Vanadium incorporated on the Cr sublattice in CrCuAl2 (P4/mmm) (substituted fraction x = 1/8) was studied in r2SCAN (remark: doubtful: it relaxed to a cell whose proportions differ from the given one's by over 8%), where its density of states within about 0.4 eV of the Fermi energy equals 0.456 states/eV per atom, its spin polarisation near the Fermi level equals 14.08 %, its net spin magnetization integrated over the cell equals 19.94 μ_B and its maximum site-projected spin moment equals 2.851 μ_B.
Ge incorporated on the C sublattice in β-Mn-type Mo3Al2C (substituted fraction x = 1/4) was studied in PBEsol, where its density of states within about 0.4 eV of the Fermi energy equals 0.625 states/eV per atom.
La2Te5 (P2_1/m) was studied in HSE06+D3(BJ), where its density of states within about 0.4 eV of the Fermi energy equals 0.180 states/eV per atom.
Y2Co2Zn (P4/mbm) was studied in HSEsol, where its density of states within about 0.4 eV of the Fermi energy equals 0.543 states/eV per atom.
Within LDA, YTi6Sn4 (R-3m) is found to have a density of states within about 0.4 eV of the Fermi energy of 1.259 states/eV per atom.
Within LDA, La5Sn3O (P6_3/mcm) is found to have a density of states within about 0.4 eV of the Fermi energy of 0.682 states/eV per atom.
The neutral La vacancy in La2Au4Ga3Sb (P-4m2) (supercell size: 30 atoms) was studied in PBEsol, where its density of states within about 0.4 eV of the Fermi energy equals 0.511 states/eV per atom.
A neutral Ta-on-W antisite in Ta2WAl (P4/mmm) (32-atom cell) was studied in HSE06, where its density of states within about 0.4 eV of the Fermi energy equals 0.434 states/eV per atom.
Within mBEEF, Sr3Pd3GaSn2 (Amm2) (remark: doubtful) is found to have a density of states within about 0.4 eV of the Fermi energy of 0.424 states/eV per atom.
Se incorporated on the S sublattice in Sc2InS4 (I4_1/amd) (substituted fraction x = 1/16) was studied in WC, where its density of states within about 0.4 eV of the Fermi energy equals 0.377 states/eV per atom.
Within r2SCAN, HfTiN2 (P-3m1) is found to have a density of states within about 0.4 eV of the Fermi energy of 0.352 states/eV per atom.
ThCr2Si2-type LaCo2Si2 was studied in AM05, where its density of states within about 0.4 eV of the Fermi energy equals 0.799 states/eV per atom.